Computed values

Compound	Space group	Case	Functional	Remark	Result
ordered ferroelectric HZO	-	migration of the silicon interstitial, 4+ charge state	hybrid DFT (HSE06)	-	migration barrier (along [1 0 0]) 2.06 eV
In2O3	-	W migration by the interstitial mechanism, bixbyite, charge +6	DFT (r2SCAN)	r2SCAN's barrier changed by -1.14 eV from the smaller supercell to the larger, so it may not be converged in the cell's size; In r2SCAN a form with the displaced host atom further from the guest, or the host further rearranged, lies up to 1.2 eV below the lowest compact form; this method missed its lab check	migration barrier (in all three dimensions) 1.99 eV
GaP	-	Au migration by the interstitial mechanism, zinc-blende, charge -1	CCSD(T) embedded in RPA+	HSE06's gap at that k-point is only 0.35 eV in one structure, and the RPA is unsure at small gaps; HSE06's own value at that k-point differs by 0.38 eV from that with the cell's usual sampling, so the defect's levels disperse or its state differs; The region's orbitals weren't clearly set apart from the rest in both structures, so the two regions may not be alike	migration barrier (in all three dimensions) 1.11 eV
CdTe (cadmium telluride)	-	migration of the nitrogen interstitial, neutral charge state, unpaired electrons: 1	DFT (r2SCAN)	The search reached its limit of time before it had tried every likely hop, so a lower path is likelier than usual	migration barrier (in all three dimensions) 0.88 eV
bixbyite scandium oxide	-	diffusion of scandium-site titanium via scandium vacancies, 2- charge state	hybrid DFT (HSE06)	-	migration barrier (in all three dimensions) 2.89 eV; top of the highest hop in which the guest moves 2.89 eV
famatinite Cu3SbS4	I-42m	copper vacancy diffusion, path: the easiest	r2SCAN on a learned potential's paths	-	migration barrier 0.93 eV
B4 magnesium selenide	-	magnesium vacancy diffusion, ion charge: 2, path: the easiest	r2SCAN+rVV10 on a learned potential's paths	-	migration barrier 0.76 eV
rutile titanium dioxide	-	oxygen vacancy diffusion, 2+ charge state	RPA+ on HSE06's orbitals	In 72 sites r2SCAN's value is 1.66 eV, so it may not be converged with the cell's size; r2SCAN's value in the smaller cell, where this and the later corrections are taken, differs from the larger cell's by 0.22 eV; not checked against measurements	migration barrier (one hop, over the third shortest distance, 2.95 Å) 1.95 eV